## MnWB4 in Immm
PBEsol+SOC results
density of states within about 0.2 eV of the Fermi level: 0.491 states/eV per atom
largest spin moment on one atom: 2.570 μB
largest orbital moment on one atom, in size: 0.019 μB

## Ag2 Al3 Sc1 in P6/mmm, lattice parameters set to ScCu2Al3 values
r2SCAN results
lowest optical phonon at the zone centre (negative if imaginary): -74.23 cm⁻¹

## trigonal BaSi2, +1.2% uniaxial deformation along [0001]
PBEsol results
lowest optical phonon at the zone centre (negative if imaginary): 141.1 cm⁻¹

## Cd1 Cs1 I6 Sc1 in P312
PET-MAD-S 1.6 (machine-learned potential) results
lowest optical phonon at the zone centre (negative if imaginary): 26.81 cm⁻¹

## Au3 Mg2 Y2 Zn1 in I4mm
r2SCAN results
density of states within about 0.2 eV of the Fermi level: 0.460 states/eV per atom

## Al1 Cu5 in Cmmm
PBEsol results
lowest optical phonon at the zone centre (negative if imaginary): 157.6 cm⁻¹

## Cu4 Ti3 in I4/mmm, under biaxial strain of -2% in the (001) plane
PBEsol results
magnetic moment: 0.05 μB/atom

## Ba1 Mg2 S3 in Immm
GW (G0W0@PBEsol) results
computed smallest direct gap: 3.602 eV

## antiperovskite Ca3AuN, +2.4% uniaxial deformation along [001]
MS-PBEl results
density of states within about 0.2 eV of the Fermi level: 0.542 states/eV per atom
energy relative to the unstrained cell: 3.788 meV/atom
uniaxial stress, positive in tension: 2.147 GPa

## BaSrPd2Zn2 in P-3m1
HSE06 results
bulk modulus: 45 GPa

## Al1 Ga4 In1 Sb6 in P3m1, -1.5% uniaxial deformation along [11-20]
MACE-MPA-0 (machine-learned potential) results
remark: without LO-TO splitting
highest zone-center phonon: 283 cm-1

## Cl5 Cr1 K2 O1 in Cm
r2SCAN results
largest spin moment on one atom: 1.022 μB

## wurtzite ZnO, applied [1-100]–[11-20] shear of +3.6%
mBJ results
computed band gap: 2.58 eV
observed: unstrained ZnO (P63mc): band gap = 3.2 eV (300 K)

## Ag3 Au2 In1 in P-6m2
PBEsol results
elastic constant C33: 165.1 GPa
elastic constant C44: 32.24 GPa
Drude plasma energy (mean over directions): 7.422 eV
Drude plasma energy (in the basal plane): 7.365 eV
Drude plasma energy (along c): 7.535 eV
resistivity times mean free path, ρλ (mean over directions): 11.10 10⁻¹⁶ Ω m²

## Mo2 W1 in Fd-3m
r2SCAN+rVV10 results
volume: 16.0 Å³/atom

## CoPd5 in P-62m, +0.75% biaxial strain in the (10-10) plane
MS-B86bl results
density of states within about 0.2 eV of the Fermi level: 1.310 states/eV per atom
spin polarisation near the Fermi level: -74.70 %
largest spin moment on one atom: 2.329 μB

## Ge1 Sc2 Te1 in P6_3/mmc
PET-OMat-S (machine-learned potential) results
bulk modulus: 65 GPa

## Cs2HOCl in P21/m, on the lattice of Rb2HOCl
r2SCAN results
remark: without LO-TO splitting
highest zone-center phonon: 3774 cm-1

## Al1 Cd1 La1 Y1 in F-43m
PBEsol results
bulk modulus: 59 GPa

## Ge1 Mg1 N2 in I-42d
LDA results
electron effective mass: 0.25 m_e

## ordered In0.75Al0.25Sb0.5As0.5 in R3m
r2SCAN results
volume: 30.3 Å³/atom

## C1 Ga1 Sc3 in P6_3/mmc, lattice parameters set to Sc3GaO values
HSE06 results
remark: doubtful
density of states within about 0.2 eV of the Fermi level: 0.151 states/eV per atom

## ordered Mg0.5Hg0.5Te in P-4m2
HSE06 results
lattice constant a: 4.624 Å
lattice constant c: 6.460 Å
density: 5.772 g/cm³
mean distance to the nearest neighbour: 2.809 Å
shortest distance from Te to its first shell of neighbours: 2.798 Å
longest distance from Te to its first shell of neighbours: 2.843 Å

## Cu2 O4 Sr1 in I4_1/a
PBEsol results
computed smallest direct gap: 0.785 eV